First-principles data

r2SCAN+U predicts that Ba2CuPuO6 (I4/m) has an electrons per atom (filled shells, Ba 5p) of 5.9, a band centre from the valence band top (filled shells, Ba 5p) of -11.46 eV, an electrons per atom (filled shells, Cu 3d) of 9.2, a band centre from the valence band top (filled shells, Cu 3d) of -2.24 eV, an electrons per atom (filled shells, Pu 6d) of 1.8 and a band centre from the valence band top (filled shells, Pu 6d) of -3.85 eV.